* x-Ca2SiO4: DFT-r2SCAN electron effective mass at 37° from the c axis 0.50 m_0, me* (37° from a*) 0.53 m_0, effective mass of electrons along the crystallographic b axis 0.55 m_0
* AgYBaSe3 [P21/m]: r2SCAN+rVV10 electron band mass 0.47 m_0
* PuCdCl6 [C2/m]: DFT-HSE06 theoretical band gap 2.59 eV
* SrAs2P [C2/m]: DFT-r2SCAN shear modulus G 22.4 GPa, tensile modulus 57.8 GPa, Poisson ratio 0.29, crystal density 4.56 g cm⁻³, incompressibility K 44.5 GPa, AU 3.3